r²SCAN+D3(BJ) run on C₁₄H₄Te₁₂ [P-1] finished: volume per atom = 20.9 Å3/atom
DFT (PBEsol) run on Ba-Ag-Zn-Sn compound BaAg₂ZnSn [Imm2] finished: calculated electronic band gap = 0.00 eV
r2SCAN meta-GGA run on La-Pt-Au compound LaPtAu₂ [C2/c], under 1.5 GPa pressure finished: electronic density of states near the Fermi level (within about 0.2 eV) = 0.368 states/eV per atom
HSE06 hybrid DFT run on MnLaSbO₆ [P312], under 3 GPa pressure (remark: doubtful) finished: electron effective mass = 1.84 mₑ
SevenNet-0 (machine-learned potential) run on Sc-Pt-Ga compound Sc₃Pt₂Ga [Immm], +0.5% biaxial strain parallel to (010) finished: volume per atom = 19.2 Å3/atom
GFN1-xTB (tight binding) run on rhombohedral graphite (C), -0.75% uniaxial deformation along [11-20] finished: calculated electronic band gap = 0.00 eV [observed: unstrained C (phase not stated): band gap = 5.48 eV (extrapolated to 0 K)]
WC run on Fe-Al-Pb compound Fe₁₄AlPb [Cmmm], with the lattice vectors of Fe₁₄AlGe finished: electronic density of states near the Fermi level (within about 0.4 eV) = 0.996 states/eV per atom, spin polarization P close to the Fermi level = 8.87 %, max. atomic spin moment m_s = 2.151 μB
HSE06 hybrid DFT run on lead zinc mercury telluride Pb₃ZnHg₂Te₆ [Cmmm] (remark: doubtful: it includes the strain energy of another functional's geometry) finished: ΔH_f = -0.26 eV per atom